Calculated properties

SiO₂ on the basal planes of 4H-SiC, O atom (bonded to 3 Si at 1.74 to 1.81 Å; 4.7 Å from the defect's centre; 5.6 Å into the amorphous SiO2 from the interface at the C face (000-1) of 4H-SiC) at an O vacancy (charge +2; 2.5 Å into the amorphous SiO2 from the interface at the C face (000-1) of 4H-SiC) in a stack | r2SCAN ΔSCF on HSE06 geometries (remark: atoms' shifts narrowly missed their lab check; one small model of the interface; atoms move off their sites; not converged with the cell's size) | O 1s core-level shift (CLS) referenced to the same atom in the defect-free cell: 2.99 eV
a-InGaZnO (In:Ga:Zn = 2:1:3), hydroxyl's O at interstitial H (charge +1) | HSE06 ΔSCF on r2SCAN geometries (remark: a learned potential made the glass; without the cell's charged background, about 0.2 eV higher per unit of positive charge; some sites include a lasting rearrangement of the glass) | site-averaged O 1s CLS (29 sites, site BE minus mean O BE in the defect-free film): 1.42 eV | shift in O 1s core-electron binding energy (ΔCEBE) from the O average of the film without defects, minimum of 29 sites: 0.51 eV | maximum ΔE_B(O 1s) over 29 sites, referenced to the mean for O in the defect-free film: 2.27 eV | O 1s core-level binding energy shift relative to the O average in the defect-free film, averaged over the 8 sites bonded to 2 In and 1 Zn: 1.27 eV | average O 1s chemical shift for oxygen bonded to 3 In (3 sites, relative to the mean oxygen binding energy in the defect-free film): 1.62 eV | O 1s XPS binding-energy shift from the element's average in the defect-free film (mean over the 5 sites with a bonding environment of 1 In, 1 Ga and 1 Zn): 1.69 eV
SiO₂ on polar-face GaN, O atom (bonded to 1 Si at 1.59 Å and 1 Ga at 1.80 Å with an angle of 126°; 4.1 Å from the defect's centre; 0.9 Å into the amorphous SiO2 from the interface at the Ga face (0001) of GaN) at an N vacancy with added O (charge 0; spin moment 1 μB; 1.4 Å into the GaN from the interface at the Ga face (0001) of GaN) in a stack | r2SCAN ΔSCF on HSE06 geometries (remark: atoms' shifts narrowly missed their lab check; one small model of the interface; the mean of any spin-split line) | O 1s core-level shift (CLS) referenced to the same atom in the defect-free cell: -0.87 eV
a-Al₂O₃/(-201) β-Ga₂O₃ heterostructure, O atom (bonded to 3 Al at 1.77 to 1.83 Å; 4.0 Å from the defect's centre; 3.0 Å into the amorphous Al2O3 from the interface) at an O vacancy (charge +2; 2.6 Å into the amorphous Al2O3 from the interface) in a stack | PBEsol ΔSCF on HSE06 geometries (remark: atoms' shifts narrowly missed their lab check; one small model of the interface; the glass has partly ordered; includes a wider rearrangement of the stack; includes this model's interface dipole) | core-level O 1s binding-energy shift relative to the mean line inside the β-Ga₂O₃ without the defect: 1.44 eV | initial-state part of the O 1s shift (relative to the mean line inside the β-Ga2O3 without the defect): 0.48 eV | final-state (screening) part of the O 1s shift (relative to the mean line inside the β-Ga2O3 without the defect): 0.96 eV
amorphous Ga-Zn oxide (Ga:Zn = 2:1), O atom (of a hydroxyl; neighbours Ga at 1.93 Å (which has 5 O), Ga at 2.09 Å (4 O); H at 0.973 Å; 0.97 Å from the defect) at interstitial H (charge -1; as a hydroxyl; nearest metals Ga at 2.4 Å, Ga at 2.5 Å, Ga at 2.6 Å, Ga at 2.8 Å and Zn at 3.0 Å) | HSE06 ΔSCF on r2SCAN geometries (remark: a learned potential made the glass; metals trap two of the electrons; includes a lasting rearrangement of the glass; without the cell's charged background, about 0.2 eV higher per unit of positive charge) | core-electron binding energy shift ΔCEBE of O 1s from the O mean in the defect-free film: 0.35 eV
a-InGaZnO (In:Ga:Zn = 3:1:2), O atom (of those within 4 Å) whose 1s level changes most at an O vacancy (charge 0) | HSE06 ΔSCF on r2SCAN geometries (remark: not checked against measurements; a learned potential made the glass; some sites may ionize in a larger cell; some sites include a lasting rearrangement of the glass) | site-averaged O 1s CLS (24 sites, site BE minus mean O BE in the defect-free film): 0.01 eV | shift in O 1s core-electron binding energy (ΔCEBE) from the O average of the film without defects, minimum of 24 sites: -0.56 eV | maximum ΔE_B(O 1s) over 24 sites, referenced to the mean for O in the defect-free film: 0.74 eV | O 1s XPS BE shift variability between sites (1 SD, n = 24): 0.38 eV | O 1s core-level binding energy shift relative to the O average in the defect-free film, averaged over the 5 sites bonded to 3 In and 1 Zn: -0.29 eV | O 1s XPS binding-energy shift from the element's average in the defect-free film (mean over the 5 sites with a bonding environment of 1 In, 1 Ga and 2 Zn): 0.20 eV
hydroxylated monoclinic ZrO2(-111), with 4.5 bridging OH per nm², O atom (bonded to C and Hf, and to Zr of the surface) of intact adsorbed Hf(MeCp)2Me(OMe), coverage 0.75 per nm² | r2SCAN ΔSCF on r2SCAN+rVV10 geometries (remark: not checked against measurements) | core-level O 1s binding-energy shift (relative to O bonded to C and Hf in gaseous Hf(MeCp)2Me(OMe)): -0.66 eV | initial-state part of the O 1s shift (relative to O bonded to C and Hf in gaseous Hf(MeCp)2Me(OMe)): 0.41 eV | final-state (screening) part of the O 1s shift (relative to O bonded to C and Hf in gaseous Hf(MeCp)2Me(OMe)): -1.07 eV
β-Si3N4(0001) with 6.0 NH2 and 6.0 NH per nm², O atom (in C2CoNO3; bonded to C; one of 2 alike) of the adsorbed product of the step Co(CO)3(NO) → Co(CO)2(NO)* + CO, coverage 0.67 per nm² | HSE06 ΔSCF on r2SCAN+rVV10 geometries (remark: not checked against measurements; the product may have lower forms; less sure, as electrons probably drifted into a level that the hole pulls down) | O 1s binding energy shift relative to O bonded to C in gas-phase Co(CO)₃(NO): -2.68 eV
amorphous HfO2 on monolayer WS2, O atom (bonded to 2 Hf at 1.92 to 1.98 Å with an angle of 116°; 2.4 Å from the defect's centre; 1.2 Å into the amorphous HfO2 from the interface) at an O vacancy (charge +1; spin moment 1 μB; 3.2 Å into the amorphous HfO2 from the interface) in a stack | r2SCAN ΔSCF on HSE06+D3(BJ) geometries (remark: atoms' shifts narrowly missed their lab check; one small model of the interface; the mean of any spin-split line) | O 1s core-level shift (CLS) referenced to the same atom in the defect-free cell: 0.57 eV
amorphous In-Ga-Zn oxide (In:Ga:Zn = 1:2:1), O atom (neighbours Ga at 1.86 Å (which has 4 O), Ga at 1.86 Å (5 O), In at 2.25 Å (6 O)), defect-free, quenched sample 7 | r2SCAN ΔSCF (remark: not checked against measurements; a learned potential made the glass) | core-electron binding energy shift ΔCEBE of O 1s from the O mean in the defect-free film: -0.20 eV
monoclinic HfO2(010) between TiN(001) electrodes with 7.5 more O per nm², added O atom (bonded to 5 Ti at 2.09 to 2.23 Å; 2.4 Å into the electrode from the electrode's outer plane) at interstitial O (2.4 Å into the electrode from the electrode's outer plane) in a stack | r2SCAN ΔSCF (remark: atoms' shifts narrowly missed their lab check; one small model of the interface; includes a wider rearrangement of the stack; the shift's zero is unsure by a few tenths of an eV; includes this model's interface dipole) | O 1s core-level binding-energy shift ΔE_B from the mean peak position 3 to 5.5 Å from the metal in monoclinic HfO₂(010) with the defect absent: 0.23 eV
amorphous indium zinc oxide with an atomic In:Zn ratio of 2:1, O atom (neighbours In at 2.08 Å (which has 6 O), In at 2.08 Å (6 O), In at 2.15 Å (6 O); 3.44 Å from the defect) at an O vacancy holding one H (charge +1; as H on metal; the missing O was bonded to 3 In; nearest metals In at 2.0 Å, In at 2.3 Å, In at 3.4 Å, In at 3.6 Å and In at 3.8 Å) | r2SCAN ΔSCF (remark: not checked against measurements; a learned potential made the glass; without the cell's charged background, about 0.2 eV higher per unit of positive charge) | core-electron binding energy shift ΔCEBE of O 1s from the O mean in the defect-free film: -0.46 eV
A-lanthanum oxide, H-Sr pair (Hᵢ–Sr_La), charge 0, atom: O with 3 La at 2.34 to 2.42 Å and 1 Sr at 2.44 Å, 2.4 Å from the defect | PBEsol ΔSCF on r2SCAN geometries (remark: such values missed their lab check) | O 1s BE shift referenced to the same crystallographic site in the pristine host: -0.15 eV | O 1s core-level shift with respect to the site-averaged pristine bulk value: -0.02 eV
bilayer of a-Al₂O₃ on top of a-SiO₂, O atom (bonded to 2 Si at 1.69 to 1.73 Å and 1 Al at 1.92 Å; 5.0 Å from the defect's centre; 2.6 Å into the amorphous SiO2 from the interface) at an O vacancy (charge +2; 0.5 Å into the amorphous Al2O3 from the interface) in a stack | HSE06 ΔSCF (remark: atoms' shifts narrowly missed their lab check; one small model of the interface; includes a wider rearrangement of the stack; includes this model's interface dipole) | O 1s CLS vs. mean BE inside defect-free a-Al₂O₃: 2.90 eV
bixbyite scandium oxide, Zr-Zr pair (Zr_Sc–Zr_Sc), charge 0, on the Sc site with 6 O at 2.08 to 2.16 Å, atom: O with 2 Sc at 2.05 to 2.16 Å and 2 Zr at 2.09 to 2.11 Å, 2.1 Å from the defect | HSE06 ΔSCF on r2SCAN geometries (remark: such values missed their lab check) | O 1s core-level shift relative to the perfect crystal: 0.41 eV
pristine bixbyite-type In₂O₃(111), O atom (bonded to C, and to In of the surface; accepting an H bond from O) of intact adsorbed hexafluoroacetylacetone (enol), surface concentration Γ = 0.56 nm⁻² | r2SCAN ΔSCF on r2SCAN+rVV10 geometries (remark: not checked against measurements) | shift in O 1s binding energy from O bonded to C in gaseous Hhfac: -2.16 eV | initial-state part of the O 1s shift (relative to O bonded to C in gaseous Hhfac): -0.89 eV | ΔE_FS, final-state contribution to the O 1s BE shift relative to O bonded to C in gaseous hfacH: -1.27 eV
monoclinic hafnium oxide [P2₁/c, monoclinic], Ta-Sr pair (Ta_Hf–Sr_Hf), charge -1, atom: O with 1 Ta at 1.94 Å, 1 Hf at 1.99 Å and 1 Sr at 2.28 Å, 1.9 Å from the defect | HSE06 ΔSCF on r2SCAN geometries (remark: such values missed their lab check) | O 1s BE shift referenced to the same crystallographic site in the pristine host: -0.25 eV | O 1s core-level shift with respect to the site-averaged pristine bulk value: -0.51 eV
amorphous gallium zinc oxide with an atomic Ga:Zn ratio of 1:5, O atom (of a hydroxyl; neighbours Zn at 2.06 Å (which has 4 O), Zn at 2.14 Å (5 O), Ga at 2.15 Å (5 O); H at 0.970 Å; 0.97 Å from the defect) at interstitial H (charge +1; as a hydroxyl; nearest metals Zn at 2.5 Å, Zn at 2.5 Å, Ga at 2.7 Å, Zn at 2.9 Å and Zn at 3.3 Å) | r2SCAN ΔSCF (remark: a learned potential made the glass; without the cell's charged background, about 0.2 eV higher per unit of positive charge) | core-electron binding energy shift ΔCEBE of O 1s from the O mean in the defect-free film: 2.24 eV
clean (100) surface of copper, O atom (bonded to N, and to Cu of the surface) of intact adsorbed N2O, surface concentration Γ = 0.99 nm⁻² | RPBE ΔSCF on r2SCAN+rVV10 geometries (remark: not checked against measurements; at best metastable, as a reacted form is lower) | O 1s binding energy shift relative to O bonded to N in gas-phase N₂O (work function of the adsorbate-free surface added): -7.06 eV
TiN(001)/m-ZrO₂(010)/TiN(001) stack with 5.5 extra O atoms per nm², O atom (bonded to 1 Mg at 2.06 Å and 3 Zr at 2.10 to 2.30 Å; bonded to the added Mg; 4.4 Å into the monoclinic ZrO2(010) from the electrode's outer plane) at Mg on Zr's site (3.2 Å into the monoclinic ZrO2(010) from the electrode's outer plane) in a stack | r2SCAN ΔSCF (remark: atoms' shifts narrowly missed their lab check; one small model of the interface; includes a wider rearrangement of the stack; the shift's zero is unsure by a few tenths of an eV) | O 1s core-level binding-energy shift ΔE_B from the mean peak position 3 to 5.5 Å from the metal in monoclinic ZrO₂(010) with the defect absent: 0.14 eV
cubic yttrium oxide, Ge-Ge pair (Ge_Y–Ge_Y), charge +2, on the Y site with 6 O at 2.25 to 2.33 Å, atom: O with 1 Ge at 1.82 Å and 3 Y at 2.44 to 2.58 Å, 1.8 Å from the defect | PBEsol ΔSCF on r2SCAN geometries (remark: such values missed their lab check) | O 1s core-level shift relative to the perfect crystal: 1.37 eV
Al₂O₃ on (0001)-oriented Al₀.₂₅Ga₀.₇₅N, O atom (bonded to 3 Al at 1.78 to 2.05 Å; 2.3 Å from the defect's centre; 3.4 Å into the amorphous Al2O3 from the interface at the Ga face (0001) of Al0.25Ga0.75N) at an O vacancy (charge 0; 2.7 Å into the amorphous Al2O3 from the interface at the Ga face (0001) of Al0.25Ga0.75N) in a stack | PBEsol ΔSCF on HSE06 geometries (remark: atoms' shifts narrowly missed their lab check; one small model of the interface; the glass has partly ordered; atoms move off their sites) | O 1s core-level shift (CLS) referenced to the same atom in the defect-free cell: 0.07 eV | O 1s chemical shift due to initial-state effects, relative to the same atom in the defect-free system: 0.44 eV | final-state term of ΔE_B(O 1s) relative to the same atom in the defect-free model: -0.37 eV
amorphous In-Zn oxide (In:Zn = 1:5), O atom (neighbours Zn at 1.98 Å (which has 4 O), Zn at 2.00 Å (4 O), Zn at 2.11 Å (2 O), In at 2.11 Å (5 O); H at 2.30 Å; 2.3 Å from the defect) at an O vacancy with one H 2.3 Å away (charge -1; as H on metal; the missing O was bonded to 1 In and 4 Zn; the metals nearest to the vacant site are Zn at 1.5 Å, Zn at 1.7 Å, Zn at 2.0 Å, Zn at 2.4 Å and In at 2.4 Å) | HSE06 ΔSCF on r2SCAN geometries (remark: not checked against measurements; a learned potential made the glass; it may ionize in a larger cell; metals trap two of the electrons, and in HSE06 such forms are almost never as stable as charge +1; without the cell's charged background, about 0.2 eV higher per unit of positive charge) | core-electron binding energy shift ΔCEBE of O 1s from the O mean in the defect-free film: 0.22 eV
a-InGaZnO (In:Ga:Zn = 5:1:6), O atom (neighbours Zn at 2.03 Å (which has 5 O), In at 2.06 Å (5 O), In at 2.14 Å (5 O), In at 2.34 Å (6 O)), non-defective cell, melt-quench realization 5 | LAK ΔSCF on r2SCAN geometries (remark: not checked against measurements; a learned potential made the glass) | core-electron binding energy shift ΔCEBE of O 1s from the O mean in the defect-free film: 0.09 eV
Si0.5Ge0.5(100)-(2×1), with one Cl on each dimer atom, O atom (in Cl2MoO2; bonded to Mo) of reacted MoO2Cl2 (turned into Cl3MoO2 (with Cl from the slab, on Si)), coverage 0.82 per nm² | PBEsol ΔSCF on r2SCAN+rVV10 geometries (remark: not checked against measurements; one random arrangement of the alloy; other products may be lower; less sure, as electrons probably drifted into a level that the hole pulls down) | O 1s binding energy shift relative to O bonded to Mo in gas-phase MoO₂Cl₂: -1.66 eV
gallium phosphide, O-Mg pair (O_P–Mg_Ga), charge 0, atom: O with 1 Mg at 2.10 Å and 3 Ga at 2.13 to 2.14 Å, part of the defect | PBEsol ΔSCF on r2SCAN geometries (remark: such values missed their lab check; one k-point can split like atoms by about 0.3 eV) | O 1s XPS chemical shift vs. O on the P site (q = +1): 0.08 eV
SiO₂/Si₀.₅Ge₀.₅(001) strained to Si, O atom (bonded to 2 Si at 1.62 Å with an angle of 148°; 2.4 Å from the defect's centre; 5.5 Å into the amorphous SiO2 from the other interface) at an O vacancy (charge 0; 4.5 Å into the amorphous SiO2 from the interface) in a stack | HSE06 ΔSCF (remark: atoms' shifts narrowly missed their lab check; one small model of the interface; the alloy is an ordered stand-in) | O 1s core-level shift (CLS) referenced to the same atom in the defect-free cell: -0.11 eV
OH-terminated β-Ga₂O₃(010) with 5.8 terminal and 5.8 bridging hydroxyls per nm², O atom (in C2F3O2; bonded to C, and to Ga of the surface; one of 2 alike) of the adsorbed product of the step OH* + CF3COOH → O2CCF3* + H2O, surface concentration Γ = 0.73 nm⁻² | r2SCAN ΔSCF on r2SCAN+rVV10 geometries (remark: not checked against measurements; the product may have lower forms) | O 1s binding energy shift relative to O bonded to C in gas-phase CF₃COOH: -1.94 eV | O 1s binding-energy shift excluding final-state relaxation, relative to O bound to C in gaseous CF₃COOH: -0.18 eV | screening contribution to the O 1s binding energy shift with respect to O bound to C in gaseous CF₃COOH: -1.76 eV
amorphous Si2N2O with 1.7 NH2, 3.4 OH and 3.4 NH per nm², O atom (bonded to N of the surface; accepting an H bond from O) of reacted O3 (split into O2 (on Si) and H2NO (with NH2 from the slab, with no bond to the surface)), coverage 0.85 per nm² | PBEsol ΔSCF on r2SCAN+rVV10 geometries (remark: not checked against measurements; one small patch, and a learned potential made the glass; the surface is metastable, as it has a lower form; other products may be lower; less sure, as electrons probably drifted into a level that the hole pulls down) | O 1s core-level shift with respect to O bound to another O in gaseous O₃: -3.38 eV
Al₂O₃ on the cation-terminated (001) face of In₀.₅Ga₀.₅As, O atom (bonded to 3 Al at 1.78 to 1.87 Å; 2.9 Å from the defect's centre; 2.3 Å into the amorphous Al2O3 from the interface) at a Ga dangling bond (backed by two As and one O) with added OH (charge 0; 0.2 Å into the amorphous Al2O3 from the interface) in a stack | HSE06 ΔSCF (remark: atoms' shifts narrowly missed their lab check; one small model of the interface; the alloy is an ordered stand-in) | O 1s CLS vs. mean BE inside defect-free a-Al₂O₃: -0.06 eV
ZrO₂/SiO₂ bilayer on (001) silicon, O atom (bonded to 2 Si at 1.65 to 1.66 Å with an angle of 140°; 2.6 Å from the defect's centre; 2.9 Å into the amorphous SiO2 from the Si/SiO2 interface at the channel's upper face) at an O vacancy (charge 0; 2.2 Å into the amorphous SiO2 from the Si/SiO2 interface at the channel's upper face) in a stack | HSE06 ΔSCF (remark: atoms' shifts narrowly missed their lab check; one small model of the interface) | O 1s core-level shift relative to the mean binding energy inside the defect-free amorphous SiO₂ on the channel's upper face: -0.36 eV
InGaZnO₄ in the amorphous phase, O atom (neighbours Ga at 1.84 Å (which has 4 O), Zn at 1.91 Å (4 O), Zn at 1.91 Å (4 O); 3.47 Å from the defect) at an O vacancy with one H 4.1 Å away (charge -1; as H on metal; the missing O was bonded to 2 Ga and 1 Zn; the metals nearest to the vacant site are In at 2.0 Å, In at 2.1 Å, In at 2.4 Å, Ga at 2.8 Å and Ga at 3.5 Å) | r2SCAN ΔSCF (remark: not checked against measurements; a learned potential made the glass; it may ionize in a larger cell; metals trap two of the electrons, and in HSE06 such forms are almost never as stable as charge +1; without the cell's charged background, about 0.2 eV higher per unit of positive charge) | core-electron binding energy shift ΔCEBE of O 1s from the O mean in the defect-free film: -0.46 eV